Calculated properties

| crystal | system | method | Bader charge of the reacting Hf atom at the transition state [e] | Bader charge of the reacting F atom at the transition state [e] | Bader charge of the reacting Sn atom at the transition state [e] |
|---|---|---|---|---|---|
| HfF4(100) with one added HfF4 unit | ligand transfer F* + Sn(acac)2 → acac* + SnF(acac), which hands acac to the added Hf atom (originally bonded to 6 F), 1.52 nm² cell | r2SCAN+rVV10 | 2.88 | -0.74 | 1.51 |